According to HSE06 hybrid DFT, nickel at the silicon position in 4H-SiC (4H polytype, charge -1, spin 3/2, on the hexagonal site of Si, about C3v symmetry, nucleus: C with 4 Si at 1.88 to 1.89 Å, 4.75 Å from the atom with the most spin, mean of 3 alike) has an isotropic ¹³C hyperfine coupling a of 3.39 MHz, an axial ¹³C hyperfine coupling b (A∥ = a + 2b) of 0.69 MHz, a net spin on the atom (in its Voronoi cell) of 0.016 electrons, a net s spin on the atom (in its PAW sphere) of 0.002 electrons and a net p spin on the atom (in its PAW sphere) of 0.009 electrons.